DFT results

LAK run on BaSr2MgO (space group P4/mmm, tetragonal) (remark: doubtful: the cell and its end members may not have kept one structure) finished: alloy formation enthalpy from the Pm-3m parent compounds Ba3MgO and Sr3MgO = 1.336 meV atom⁻¹